With r2SCAN, we obtain for Mg diffusing by the vacancy mechanism in hexagonal TaSi2 (P6222, hexagonal) (on Si's site, paired with a vacancy of Si) (remark: not checked against measurements; activation energies built on it missed their lab check) an activation energy for migration in the [001] direction of 1.03 eV, an E_m (3D), upper bound of 1.43 eV and a highest saddle-point energy for solute jumps, relative to the most stable solute–vacancy pair of 0.51 eV.
Calculations on diffusion of the Al self-interstitial along the Σ11 (113)[1-10] symmetric tilt grain boundary in L12 Al3Sc with PBEsol (remark: not checked against measurements) yield a migration barrier E_m, [1-10] direction of 0.71 eV, a migration barrier E_m, [33-2] direction of 0.75 eV, a lowest-direction migration energy relative to bulk of 0.67 eV and a migration barrier in the easiest direction minus the bulk's, plus the segregation energy of -0.81 eV.
Calculations on Li diffusing by the vacancy mechanism in cubic ZrN (Fm-3m, cubic) (on Zr's site, paired with a vacancy of Zr) with RPBE on r²SCAN geometries (remark: not checked against measurements; activation energies built on it missed their lab check) yield a migration energy for three-dimensional diffusion of 3.14 eV and a highest saddle-point energy for solute jumps, relative to the most stable solute–vacancy pair of 1.20 eV.
With r2SCAN, we obtain for Co interstitial migration in monoclinic InGaZnO4 (P2/m, monoclinic) (with its cations ordered, path: the lowest for long-range travel along one line, charge +2) (remark: not checked against measurements) a migration barrier of 0.27 eV.
Calculations on migration of the Mo_Al–V_Al pair in α-Al (path: the lowest for long-range travel) with r2SCAN yield a migration barrier of 2.50 eV.
With PBEsol, we obtain for Ni self-interstitial diffusion along the Σ5(210)[001] symmetric tilt grain boundary of CsCl-type NiAl (remark: not checked against measurements) a migration barrier E_m, [001] direction of 0.48 eV, a migration barrier E_m, [1-20] direction of 1.19 eV, a lowest-direction migration energy relative to bulk of 0.28 eV and a migration barrier in the easiest direction minus the bulk's, plus the segregation energy of -2.62 eV.
Calculations on the Lu adatom on Al-terminated L12 Al3Lu(110) (ideal cut, lowest-energy termination) with PBEsol (remark: the same calculation in r2SCAN missed its lab check on pure metals' adatoms; its lowest form is Lu on Al's site plus Al adatom; this ideal face wouldn't be stable in equilibrium) yield an activation energy for migration across [001] of 0.98 eV, a sum of formation and migration energies for diffusion across [001], stoichiometric composition at 300 °C of 1.83 eV and a barrier height for diffusion across [001] (lowest metastable state on the path taken as zero) of 0.94 eV.
With PBEsol, we obtain for H interstitial migration in wurtzite BeO (P63mc, hexagonal) (path: the lowest for long-range travel within one plane, charge -1) (remark: not checked against measurements) a migration barrier of 1.35 eV, a migration volume (positive if pressure raises the barrier) of 3.6 Å³, a dE_m/dε for in-plane biaxial strain, (001) plane (ε > 0 in tension) of -5 meV/%, a lower limit over orientations of the slope of hopping barrier versus tensile strain, uniaxial loading along [100] of -2 meV/% and a maximum strain derivative of the migration barrier over orientations, uniaxial stress along [100] (tensile strain positive) of -1 meV/%.
Calculations on the Si vacancy on Ni/Si-terminated δ-Ni2Si(101) (ideal cut, lowest-energy termination) with PBEsol (remark: the same calculation in r2SCAN missed its lab check on pure metals' adatoms) yield a hopping barrier along [010] of 1.48 eV and a diffusion activation energy Q = E_f + E_m along [010], stoichiometric crystal at 300 °C of 2.35 eV.
Calculations on Cu diffusing by the vacancy mechanism in hexagonal Ta2AlC (P63/mmc, hexagonal) (on Al's site, paired with a vacancy of Al) with PBEsol on r²SCAN geometries (remark: not checked against measurements; activation energies built on it missed their lab check) yield a migration energy in the (001) plane of 0.69 eV and a highest saddle-point energy for solute jumps, relative to the most stable solute–vacancy pair of 0.59 eV.
Calculations on Al interstitial migration in β-Ga2O3 (C2/m, monoclinic) (path: the lowest for long-range travel along one line, charge +3) with PBEsol (remark: not checked against measurements) yield a migration barrier of 0.72 eV.
With PBEsol, we obtain for Zn interstitial migration in alpha-quartz SiO2 (path: the lowest for long-range travel along one line, charge +2) (remark: not checked against measurements) a migration barrier of 0.09 eV, a migration volume (positive if pressure raises the barrier) of -2.7 Å³, a dE_m/dε for in-plane biaxial strain, (001) plane (ε > 0 in tension) of 1 meV/%, a lower limit over orientations of the slope of hopping barrier versus tensile strain, uniaxial loading along [100] of -12 meV/% and a maximum strain derivative of the migration barrier over orientations, uniaxial stress along [100] (tensile strain positive) of 25 meV/%.
With r2SCAN, we obtain for As migration by the vacancy mechanism in wurtzite GaN (P63mc) (path: the lowest for long-range travel, on N's site, paired with a vacancy of N, charge +1) (remark: not checked against measurements) a migration barrier of 4.40 eV.
Calculations on the Zr vacancy on the Zr-terminated (110) surface of CuAl2-type Zr2Si (ideal cut, lowest-energy termination) with RPBE (remark: the same calculation in r2SCAN missed its lab check on pure metals' adatoms; uses lower magnetic states in which it wasn't relaxed; this ideal face wouldn't be stable in equilibrium) yield a hopping barrier along [001] of 2.13 eV, a diffusion activation energy Q = E_f + E_m along [001], stoichiometric crystal at 300 °C of 2.75 eV, an activation energy for migration across [001] of 2.78 eV and a sum of formation and migration energies for diffusion across [001], stoichiometric composition at 300 °C of 3.41 eV.
With HSE06 on r²SCAN geometries, we obtain for Al interstitial migration in trigonal V2N (P-31m, trigonal) (remark: not checked against measurements; a hybrid on so coarse a k-mesh is unreliable in a metal) a migration energy in the (001) plane of 1.94 eV.
Calculations on Cu interstitial migration in orthorhombic NiSi (Pnma, orthorhombic) (axes b < a < c) with PBEsol on r²SCAN geometries (remark: not checked against measurements) yield an activation energy for migration in the [010] direction of 1.53 eV, a migration energy in the (100) plane of 1.79 eV, a migration energy for three-dimensional diffusion of 1.79 eV, a solution energy at the highest saddle point, relative to bulk Cu of 3.26 eV, an energy cost of the true interstitial over the most stable form, where it replaces a host atom on its site of 0.24 eV and a direct interstitial hopping barrier (no intermediate substitutional configuration) of 1.54 eV.
With r²SCAN+rVV10, we obtain for diffusion of the Co vacancy along the coincidence interface of Si-terminated CoSi2(111) with two sheets of graphene (matched at 3:7 surface cells, rotated by 10.9°, graphene strained by 0.1% and 0.1%) (remark: the same calculation in r2SCAN missed its lab check; an idealized interface; the saddle's electronic state is unsure) a migration barrier E_m, [-101] direction of 1.80 eV, a migration barrier E_m, [1-21] direction of 1.80 eV, a lowest-direction migration energy relative to bulk of -0.86 eV and a migration barrier in the easiest direction minus the bulk's, plus the segregation energy of -1.27 eV.
Calculations on Ti migration by the vacancy mechanism in Ti (P63/mmc) (self-diffusion) with r2SCAN (remark: not checked against measurements) yield a migration energy for three-dimensional diffusion of 0.50 eV.
Calculations on an adsorbed Si atom on Si-terminated YSi(110) (CrB structure) (ideal cut, lowest-energy termination) with PBEsol (remark: the same calculation in r2SCAN missed its lab check on pure metals' adatoms; uses lower magnetic states in which it wasn't relaxed; this ideal face wouldn't be stable in equilibrium) yield a hopping barrier along [001] of 1.16 eV, a diffusion activation energy Q = E_f + E_m along [001], stoichiometric crystal at 300 °C of 1.49 eV, an activation energy for migration across [001] of 1.48 eV and a sum of formation and migration energies for diffusion across [001], stoichiometric composition at 300 °C of 1.81 eV.
Calculations on migration of the Mn_Au–V_Au pair in cubic Au (Fm-3m, cubic) (path: the lowest for long-range travel) with RPBE yield a migration barrier of 0.67 eV.
With optB86b-vdW on r²SCAN geometries, we obtain for Mn migration by the vacancy mechanism in TaC (Fm-3m) (on C's site, paired with a vacancy of C) (remark: not checked against measurements; activation energies built on it missed their lab check) a migration energy for three-dimensional diffusion of 2.08 eV and a highest saddle-point energy for solute jumps, relative to the most stable solute–vacancy pair of 1.09 eV.
With r2SCAN, we obtain for In migration by the interstitial mechanism in monoclinic ZrO2 (P21/c) (path: the lowest for long-range travel within one plane, charge +1) (remark: not checked against measurements) a migration barrier of 2.10 eV.
Calculations on the Rh adatom on Rh-terminated Pnma Rh2Si(100) (ideal cut, lowest-energy termination) with r2SCAN (remark: this method missed its lab check on pure metals' adatoms) yield a hopping barrier along [010] of 1.02 eV and a diffusion activation energy Q = E_f + E_m along [010], stoichiometric crystal at 300 °C of 1.52 eV.
Calculations on Au migration by the vacancy mechanism in RuAl (Pm-3m) (on Ru's site, paired with a vacancy of Ru) with optB86b-vdW on r²SCAN geometries (remark: not checked against measurements; an upper bound; activation energies built on it missed their lab check) yield a migration energy for three-dimensional diffusion of 2.36 eV and a highest saddle-point energy for solute jumps, relative to the most stable solute–vacancy pair of 1.92 eV.